Crystal & Symmetry & System & lab value & Functional & Remark & Result \\
\hline
TaPt & Pm-3m, No. 221 & - & - & EAM (force field) & doubtful: the cell is unstable against strain in DFT & polycrystalline longitudinal sound velocity 3.804 km/s; transverse acoustic velocity v$_{T}$ in polycrystalline form 1.620 km/s; Θ$_{D}$ (elastic) 209.7 K \\
TiCoFe4 & F-43m & - & - & PET-OMat-S (machine-learned potential) & - & polycrystalline longitudinal sound velocity 5.935 km/s; transverse acoustic velocity v$_{T}$ in polycrystalline form 3.230 km/s; Θ$_{D}$ (elastic) 467.4 K \\
Pu$_{4}$BiP$_{3}$ & Pm-3m, No. 221 & - & - & PET-OMat-S (machine-learned potential) & - & polycrystalline longitudinal sound velocity 3.460 km/s; transverse acoustic velocity v$_{T}$ in polycrystalline form 1.998 km/s; Θ$_{D}$ (elastic) 224.5 K \\
Cr$_{6}$SnPb & Pm-3, No. 200 & - & - & MACE-MPA-0 (machine-learned potential) & - & polycrystalline longitudinal sound velocity 4.366 km/s; transverse acoustic velocity v$_{T}$ in polycrystalline form 1.594 km/s; Θ$_{D}$ (elastic) 222.0 K \\
FeMn$_{2}$Si$_{2}$ & Immm, No. 71 & constrained to the FeTi$_{2}$Si$_{2}$ lattice & - & DFT-r2SCAN & - & polycrystalline longitudinal sound velocity 4.260 km/s; transverse acoustic velocity v$_{T}$ in polycrystalline form 2.329 km/s; Θ$_{D}$ (elastic) 323.2 K \\
CuCr$_{5}$Se$_{8}$ & F-43m, No. 216 & - & - & MACE-MPA-0 (machine-learned potential) & - & polycrystalline longitudinal sound velocity 4.236 km/s; transverse acoustic velocity v$_{T}$ in polycrystalline form 2.006 km/s; Θ$_{D}$ (elastic) 243.4 K \\
TiRhCoCd & F-43m, No. 216 & - & - & SevenNet-0 (machine-learned potential) & - & polycrystalline longitudinal sound velocity 4.470 km/s; transverse acoustic velocity v$_{T}$ in polycrystalline form 1.547 km/s; Θ$_{D}$ (elastic) 212.8 K \\
RbKNaAgF$_{6}$ & F-43m, No. 216 & - & - & SevenNet-0 (machine-learned potential) & - & polycrystalline longitudinal sound velocity 3.688 km/s; transverse acoustic velocity v$_{T}$ in polycrystalline form 1.980 km/s; Θ$_{D}$ (elastic) 257.5 K \\
MoCr$_{4}$Ga & F-43m, No. 216 & - & - & PET-OMat-S (machine-learned potential) & - & polycrystalline longitudinal sound velocity 6.417 km/s; transverse acoustic velocity v$_{T}$ in polycrystalline form 3.174 km/s; Θ$_{D}$ (elastic) 452.5 K \\
TiPt$_{4}$Cu & F-43m, No. 216 & - & - & EAM (force field) & - & polycrystalline longitudinal sound velocity 3.528 km/s; transverse acoustic velocity v$_{T}$ in polycrystalline form 1.395 km/s; Θ$_{D}$ (elastic) 188.7 K \\
Ni$_{3}$Fe & I4/mmm, No. 139 & constrained to the Ni$_{3}$Sn lattice & unstrained Ni3Fe (phase not stated): Debye temperature = 400 K (calorimetric, approximate value, specific heat) & DFT-PBEsol & - & polycrystalline longitudinal sound velocity 4.726 km/s; transverse acoustic velocity v$_{T}$ in polycrystalline form 2.780 km/s; Θ$_{D}$ (elastic) 395.9 K \\
Nb3NiO8 & Cm & - & - & DFT-PBEsol & - & polycrystalline longitudinal sound velocity 6.740 km/s; transverse acoustic velocity v$_{T}$ in polycrystalline form 3.299 km/s; Θ$_{D}$ (elastic) 470.4 K \\
Mo$_{3}$Cu & Pm-3n, No. 223 & - & - & PET-OMAD-S (machine-learned potential) & - & polycrystalline longitudinal sound velocity 5.964 km/s; transverse acoustic velocity v$_{T}$ in polycrystalline form 3.112 km/s; Θ$_{D}$ (elastic) 426.9 K \\
FePt3Ni2 & Cmmm & - & - & DFT-PBEsol & - & polycrystalline longitudinal sound velocity 4.929 km/s; transverse acoustic velocity v$_{T}$ in polycrystalline form 2.598 km/s; Θ$_{D}$ (elastic) 367.1 K \\
V4N & Pm-3m & on the lattice of Mn4N & - & SevenNet-0 (machine-learned potential) & - & polycrystalline longitudinal sound velocity 9.537 km/s; transverse acoustic velocity v$_{T}$ in polycrystalline form 3.224 km/s; Θ$_{D}$ (elastic) 498.7 K \\
ScMo$_{2}$AlIn$_{3}$ & Cmmm, No. 65 & Cmmm site ordering, fraction of unlike pairs = 50% & - & DFT-PBEsol & - & polycrystalline longitudinal sound velocity 5.248 km/s; transverse acoustic velocity v$_{T}$ in polycrystalline form 2.865 km/s; Θ$_{D}$ (elastic) 358.1 K \\
CrRh & R-3m & - & - & DFT-PBEsol & not the ground state; doubtful & polycrystalline longitudinal sound velocity 6.873 km/s; transverse acoustic velocity v$_{T}$ in polycrystalline form 3.794 km/s; Θ$_{D}$ (elastic) 541.5 K \\
TiTaMoIr & F-43m & - & - & PET-OMat-S (machine-learned potential) & - & polycrystalline longitudinal sound velocity 5.219 km/s; transverse acoustic velocity v$_{T}$ in polycrystalline form 2.813 km/s; Θ$_{D}$ (elastic) 371.9 K \\
ReAl & Pm-3m & on the lattice of MnAl & - & CHGNet 0.3.0 (machine-learned potential) & - & polycrystalline longitudinal sound velocity 6.386 km/s; transverse acoustic velocity v$_{T}$ in polycrystalline form 2.577 km/s; Θ$_{D}$ (elastic) 370.4 K \\
EuCu2Al & R-3m & - & - & DFT-HSE06 & - & polycrystalline longitudinal sound velocity 3.722 km/s; transverse acoustic velocity v$_{T}$ in polycrystalline form 2.001 km/s; Θ$_{D}$ (elastic) 240.5 K \\
CdNi3O4 & Pm-3n & - & - & CHGNet 0.3.0 (machine-learned potential) & - & polycrystalline longitudinal sound velocity 4.764 km/s; transverse acoustic velocity v$_{T}$ in polycrystalline form 2.469 km/s; Θ$_{D}$ (elastic) 370.4 K \\
Ta$_{4}$FeIr$_{3}$ & I4/mmm, No. 139 & - & - & DFT-PBEsol & doubtful & polycrystalline longitudinal sound velocity 4.679 km/s \\
FeRu$_{2}$Ga & Fm-3m, No. 225 & pressure: 6 GPa & - & SevenNet-0 (machine-learned potential) & - & polycrystalline longitudinal sound velocity 4.927 km/s; transverse acoustic velocity v$_{T}$ in polycrystalline form 1.271 km/s; Θ$_{D}$ (elastic) 183.2 K \\
MgMnIrPt & F-43m, No. 216 & - & - & MACE-MPA-0 (machine-learned potential) & not the ground state & polycrystalline longitudinal sound velocity 4.208 km/s; transverse acoustic velocity v$_{T}$ in polycrystalline form 1.898 km/s; Θ$_{D}$ (elastic) 259.4 K \\
RbCdCl3 & Pm-3m & on the lattice of RbMnCl3 & - & MACE-MPA-0 (machine-learned potential) & - & polycrystalline longitudinal sound velocity 4.386 km/s; transverse acoustic velocity v$_{T}$ in polycrystalline form 2.131 km/s; Θ$_{D}$ (elastic) 239.7 K \\
NbV$_{4}$Co & F-43m, No. 216 & - & - & DFT-r2SCAN & doubtful & polycrystalline longitudinal sound velocity 5.987 km/s; transverse acoustic velocity v$_{T}$ in polycrystalline form 2.801 km/s; Θ$_{D}$ (elastic) 389.0 K \\
K2TiPoO6 & Fm-3m & - & - & PET-MAD-S 1.6 (machine-learned potential) & - & polycrystalline longitudinal sound velocity 7.241 km/s; transverse acoustic velocity v$_{T}$ in polycrystalline form 4.313 km/s; Θ$_{D}$ (elastic) 605.6 K \\
ZrAu$_{7}$ & Fm-3m, No. 225 & - & - & PET-OMat-S (machine-learned potential) & - & polycrystalline longitudinal sound velocity 3.280 km/s; transverse acoustic velocity v$_{T}$ in polycrystalline form 1.169 km/s; Θ$_{D}$ (elastic) 149.9 K \\
Ir$_{3}$Cd$_{7}$ & Im-3m, No. 229 & - & - & SevenNet-l3i5 (machine-learned potential) & - & polycrystalline longitudinal sound velocity 3.194 km/s; transverse acoustic velocity v$_{T}$ in polycrystalline form 1.394 km/s; Θ$_{D}$ (elastic) 168.9 K \\
Re$_{7}$Fe & Fm-3m, No. 225 & - & - & DFT-r2SCAN & doubtful & polycrystalline longitudinal sound velocity 5.356 km/s; transverse acoustic velocity v$_{T}$ in polycrystalline form 2.889 km/s; Θ$_{D}$ (elastic) 395.3 K \\
Ge$_{6}$SiO$_{8}$ & F-43m, No. 216 & - & - & SevenNet-0 (machine-learned potential) & - & polycrystalline longitudinal sound velocity 3.902 km/s; transverse acoustic velocity v$_{T}$ in polycrystalline form 2.190 km/s; Θ$_{D}$ (elastic) 284.9 K \\
Li$_{3}$BiO$_{4}$ & I-43m, No. 217 & - & - & SevenNet-0 (machine-learned potential) & - & polycrystalline longitudinal sound velocity 4.698 km/s; transverse acoustic velocity v$_{T}$ in polycrystalline form 2.513 km/s; Θ$_{D}$ (elastic) 378.6 K \\